Formula & Symmetry & Case & Method & Remark & Highest phonon wavenumber at q = 0 (without LO–TO splitting) [cm^-1] & experiment \\
\hline
germanium(IV) oxide (GeO₂) & C222₁ & - & DFT (PBE) & without LO-TO splitting & 978 & GeO2 (rutile, P42/mnm): highest zone-centre phonon 870 cm⁻¹ (single crystal, B2g, Raman) \\
CoZrP2 & P4/nmm & - & SevenNet-0 (machine-learned potential) & without LO-TO splitting & 373 & - \\
1T-hafnium(IV) selenide & - & (0001) biaxial strain, ε = -1.5% & DFT-LDA & without LO-TO splitting & 227 & - \\
ordered Sn₀.₂Ge₀.₁Si₀.₇ & Imm2 & - & GFN1-xTB (tight binding) & without LO-TO splitting & 460 & - \\
Ca₂HfPbO₆ & P4/mmm & - & MACE-MPA-0 (machine-learned potential) & without LO-TO splitting & 768 & - \\
Ac₂ZnGe & Fm3̄m & - & PET-OMat-S (machine-learned potential) & without LO-TO splitting & 118 & - \\
Co₃PtSi₄ & R3 & - & PET-OMat-S (machine-learned potential) & without LO-TO splitting & 394 & - \\
Co₄Fe₂AlGe & P4/nmm & - & PET-OMat-S (machine-learned potential) & without LO-TO splitting & 352 & - \\